Computed values

According to Meep, on r²SCAN, orthorhombic Au2InGe (Pmmn) has an ER of the wire-grid polarizer (WGP) at 193 nm of 11.9 dB and a 193 nm transmittance as a wire-grid polarizer of 25 %.